Calculated properties

PBEsol predicts that Al4GaN5 (I-4) has an E<sub>f</sub> of -1.32 eV/atom.
r²SCAN predicts that Zr<sub>2</sub>VMnGe<sub>2</sub> (P-4m2, #115) (remark: doubtful) has an E<sub>f</sub> of -0.72 eV/atom.
optB86b-vdW gives CoPd2PtTe6 (R-3) (remark: doubtful: it includes the strain energy of another functional's geometry) an E<sub>f</sub> of -0.26 eV/atom.
PBEsol gives NiAgB<sub>2</sub>Cl<sub>8</sub> (P-3m1, #164) an E<sub>f</sub> of -0.60 eV/atom.